Simulation summary

* GeSi4C2 in Cm, no. 8: AM05 density of states within about 0.4 eV of the Fermi energy 0.188 states/eV per atom
* Mg6In8Ga in R-3, no. 148: HSE06 hybrid DFT density of states within about 0.4 eV of the Fermi energy 0.358 states/eV per atom
* WAl5 in P6_322, no. 182, point defect Mo_Al (site 3 of 3), substitution level 1/30: HSE06 hybrid DFT density of states within about 0.4 eV of the Fermi energy 0.215 states/eV per atom
* Ir2NiCu2Al3 in Cmm2, no. 35, neutral point defect Ir_Cu, 32-atom simulation cell: HSE06 hybrid DFT density of states within about 0.4 eV of the Fermi energy 0.333 states/eV per atom
* Ba8RhAu4 in R-3m, neutral Rh-on-Au antisite (site 1 of 2), 26-atom cell: r2SCAN meta-GGA density of states within about 0.4 eV of the Fermi energy 0.734 states/eV per atom
* Pt2CuIn in I4/mmm, no. 139, neutral point defect V_In, 32-atom simulation cell: r2SCAN meta-GGA density of states within about 0.4 eV of the Fermi energy 0.324 states/eV per atom
* Cu10Sn3 in P6_3/m, no. 176, point defect Ge_Sn, substitution level 1/6: r2SCAN meta-GGA density of states within about 0.4 eV of the Fermi energy 0.220 states/eV per atom
* Rh in Fm-3m, Si substituting for Rh, 1 in 27: HSE06 hybrid DFT density of states within about 0.4 eV of the Fermi energy 0.864 states/eV per atom
* cubic perovskite potassium iron(II) fluoride, point defect O_F, x_O = 16.7%: MS-PBEl density of states within about 0.4 eV of the Fermi energy 0.313 states/eV per atom, spin polarization P close to the Fermi level -95.34 %, total spin magnetic moment of the cell 9 μ_B, maximum site-projected spin moment 3.956 μ_B
* YGe2 in Fddd: HISS density of states within about 0.4 eV of the Fermi energy 0.295 states/eV per atom
* MnFe6Ga in P-6m2, no. 187: r2SCAN+rVV10 density of states within about 0.4 eV of the Fermi energy 0.671 states/eV per atom, spin polarization P close to the Fermi level -50.63 %, maximum site-projected spin moment 3.822 μ_B
* Ca2Pt4GaSi3 in C222: DFT (PBEsol) density of states within about 0.4 eV of the Fermi energy 0.489 states/eV per atom